DFT results

crystal & symmetry & system & method & remark & result \\
\hline
InAl2NP2 & Imm2 & at 2 GPa & r²SCAN & - & minimum optical phonon frequency ω$_{min}$ at the Γ point (imaginary modes negative) 127.9 cm⁻¹; lattice thermal conductivity (κ$_{xx}$ + κ$_{yy}$ + κ$_{zz}$)/3 at 300 K 32.15 W/m·K; mean κ$_{lat}$ of the monoisotopic crystal at T = 300 K 32.23 W/m·K \\
ZnC$_4$H$_4$SeS$_3$ & No. 1 & at 2 GPa & GGA-PBEsol & without LO-TO splitting & highest Γ-point phonon frequency 2967 cm⁻¹ \\
LaAl3 & R-3m & - & r²SCAN & - & room-temperature resistivity 56.0 uOhm cm \\
Ge$_3$C & No. 166 & - & r²SCAN & - & lattice parameter a 3.641 angstrom; cell parameter along the c axis 36.12 angstrom; ρ 5.524 g cm⁻³; avg. NN distance r$_{NN}$ 2.124 angstrom; minimum first-shell distance around C 1.991 angstrom; longest C bond length in the first coordination shell 2.184 angstrom \\
In$_2$BP$_3$ & No. 119 & +3% uniaxial strain along [001], other dimensions held & TPSS & - & strain energy 7.843 meV atom⁻¹; axial stress under uniaxial loading (tensile positive) 4.288 GPa \\
Pd2Au2Sn & I4/mmm & on the lattice of Pd2Au2Al & optB88-vdW & - & near-Fermi-level density of states (DOS, window half-width ≈ 0.2 eV) 0.370 states/eV per atom \\
TaCoGe & P4/nmm & -0.75% uniaxial strain along [001] & LDA & - & near-Fermi-level density of states (DOS, window half-width ≈ 0.2 eV) 0.435 states/eV per atom \\
K2AgRhH6 & P-3m1 & on the lattice of Rb2AgRhH6 & r²SCAN & without LO-TO splitting & highest Γ-point phonon frequency 1825 cm⁻¹ \\
Ta5Nb & P4/mmm & - & GGA-PBEsol & - & atomic volume 17.7 Å³ per atom \\
In$_2$SnS & No. 122 & +2.25% uniaxial strain along [110] & LDA & - & calculated band gap 0.00 eV \\
ScAl$_4$N$_5$ & No. 87 & - & GGA-PBEsol & - & bulk modulus B$_0$ 246 GPa \\
chalcopyrite magnesium germanium diphosphide & - & +0.75% shear strain between [100] and [001] & HSE06 & - & minimum optical phonon frequency ω$_{min}$ at the Γ point (imaginary modes negative) 115.0 cm⁻¹ \\
L12 ZrPt$_3$ & - & +1.5% biaxial strain in the (001) plane, other dimensions held & r²SCAN & without LO-TO splitting & highest Γ-point phonon frequency 157 cm⁻¹ \\
Pb7Se6Te & R3m & - & r²SCAN & - & m$_e$* 0.44 m_e \\
NbV$_5$Sn$_2$ & No. 115 & - & GGA-PBEsol & without LO-TO splitting & highest Γ-point phonon frequency 253 cm⁻¹ \\
Zn$_3$WN$_4$ & No. 121 & - & HLE17 & doubtful & directionally averaged hole effective mass (harmonic mean) 1.891 m_e \\